r2SCAN+rVV10 run on BiIrBa2N (space group P4/mmm) finished: electric field gradient V_zz at Ir = -62.9 ×10²¹ V/m², EFG asymmetry (Ir) = 0.00
DFT (r2SCAN) run on GaCuPt (space group C2/m) finished: electric field gradient V_zz at Pt = -10.6 ×10²¹ V/m², EFG asymmetry (Pt) = 0.75
DFT (r2SCAN) run on IrNiHf (space group Cmcm) finished: electric field gradient V_zz at Ir = -19.4 ×10²¹ V/m², EFG asymmetry (Ir) = 0.33, absolute value of the nuclear quadrupole coupling constant of iridium = 383 MHz, highest-frequency Ir NQR line = 195 MHz
DFT (r2SCAN) run on Os4CaSi2 (space group Cmmm) finished: electric field gradient V_zz at Si = -0.36 ×10²¹ V/m², EFG asymmetry (Si) = 0.34
DFT (r2SCAN) run on Sc3Ir2In3 (space group P-62m) finished: electric field gradient V_zz at Ir = 17.1 ×10²¹ V/m², EFG asymmetry (Ir) = 0.00
DFT (r2SCAN) run on Cu2AgAu8 (space group Cmmm) finished: electric field gradient V_zz at Ag = 1.37 ×10²¹ V/m², EFG asymmetry (Ag) = 0.84
DFT (r2SCAN) run on Sn2PtMg6 (space group Immm) finished: electric field gradient V_zz at Pt = 8.90 ×10²¹ V/m², EFG asymmetry (Pt) = 0.03
r2SCAN+U run on EuCrP2O8 (space group C2/c) finished: electric field gradient V_zz at P = -1.69 ×10²¹ V/m², EFG asymmetry (P) = 0.40
DFT (r2SCAN) run on Ga2IrCa2 (space group C2/c) finished: electric field gradient V_zz at Ir = -10.9 ×10²¹ V/m², EFG asymmetry (Ir) = 0.76
DFT (r2SCAN) run on CuIrMg2 (space group P4/mmm) finished: electric field gradient V_zz at Ir = -15.9 ×10²¹ V/m², EFG asymmetry (Ir) = 0.00
DFT (r2SCAN) run on InCd2Au2CuY3 (space group Amm2) finished: electric field gradient V_zz at Au = 20.9 ×10²¹ V/m², EFG asymmetry (Au) = 0.15
DFT (r2SCAN) run on VPdPt (space group Cmcm) finished: electric field gradient V_zz at Pt = -8.69 ×10²¹ V/m², EFG asymmetry (Pt) = 0.25